[r²SCAN] La3YO6 (Ia-3, No. 206): highest polar LO phonon frequency = 551 cm⁻¹
[r²SCAN+rVV10 and r²SCAN] ordered MgTe0.75Se0.25 (R3m, No. 160): maximum thickness-shear-mode (TSM) coupling coefficient k² = 2.1 %, largest effective e31 of a substrate-clamped film = 0.18 C/m², maximum harvesting FOM (e31,f)²/(ε_0ε_r) = 0.48 GPa
[r²SCAN] LiSi2N3 (Cmc2_1, No. 36): Li root mean square displacement (1D RMSD) at 0 K = 0.082 angstrom, Si root mean square displacement (1D RMSD) at 0 K = 0.038 angstrom, N root mean square displacement (1D RMSD) at 0 K = 0.049 angstrom
[r²SCAN+rVV10] Ba2YGeS5 (Cmc2_1, No. 36) (remark: has imaginary modes): phonon ω_min (imaginary modes negative) = -288 cm⁻¹, upper limit of the phonon spectrum = 364 cm⁻¹
[r²SCAN+U] CaMgCoF6 (P-31c, No. 163), at T = 300 K: wavenumber below which modes carry 50% of the heat in a polycrystal with 100 nm grains = 85 cm⁻¹, wavenumber below which modes carry 90% of the heat in a polycrystal with 100 nm grains = 237 cm⁻¹
[r²SCAN+rVV10 and r²SCAN] orthorhombic Sb2Se3 (Pnma): mean energy of the longitudinal polar phonons = 18 meV
[r²SCAN] RbZn2(BO3)Cl2 (R32, No. 155): frequency of the most intense IR-active phonon = 1262 cm⁻¹, intensity of the strongest IR band = 2780 km/mol, sum of IR intensities = 4125 km/mol, highest polar LO phonon frequency = 1322 cm⁻¹
[r²SCAN] Y3ONS2 (C2/m, No. 12), at T = 300 K: median speed of heat-carrying phonons along the lowest-κ direction = 2.1 km/s, median relaxation time τ of the heat carriers in the most thermally resistive direction = 21 ps